Computed values

Task: estimate the HSE06 result for Sn2Ge6S4TeSe3 (Cm) (remark: doubtful: it includes the strain energy of another functional's geometry).
Answer: SnGe3S2Se2–SnGe3S2Te2 mixing energy (R3m endmembers as reference) 3.265 meV per atom